First-principles data

We ran r²SCAN+rVV10 on CrHfN$_3$Ti (space group P3m1) (uniaxial [0001] strain of +2.4%) and found that its net magnetic moment μ is 0.00 μB per atom.